Calculated properties

## Mg+Ti co-substituted AlN in the zinc blende structure (cation site fractions: Mg 8.33%, Ti 8.33%), cell and ions relaxed to zero stress, single Al$_{40}$Mg$_4$Ti$_4$N$_{48}$ SQS cell
r2SCAN+rVV10 results
remark: not checked against measurements
energy relative to the wurtzite phase: 43.5 meV per formula unit

## clean (110) surface of tungsten, dicarbonyl(cyclopentadienyl)cobalt adsorbed, 1.13 nm² supercell
RPBE//r2SCAN+rVV10 results
remark: not checked against measurements; the adsorbed molecule has a nearly broken bond
molecular adsorption energy (negative if bound): -2.08 eV